Computed values

1. Ag₂SnTe₃ (Immm, orthorhombic): r2SCAN+rVV10 net magnetic moment μ 0.0 μB/atom
2. Ga2O3 (Ia-3): r2SCAN+U net magnetic moment μ 0.0 μB/atom
3. Hf₃TaGaSi (C2, monoclinic): r²SCAN net magnetic moment μ 0.0 μB/atom
4. Zn₂MnWS₆ (C2, monoclinic): r2SCAN+rVV10 net magnetic moment μ 0.0 μB/atom
5. Fe6CoPt (Pm-3): r²SCAN net magnetic moment μ 2.4 μB/atom
6. ThTe₂ (Pnma, orthorhombic): GGA-PBEsol net magnetic moment μ 0.0 μB/atom
7. IrTaNbO₇ (Cm, monoclinic): r2SCAN+rVV10 net magnetic moment μ 0.0 μB/atom
8. KNi₂O₄ (P2₁/m, monoclinic): r2SCANh net magnetic moment μ 0.1 μB/atom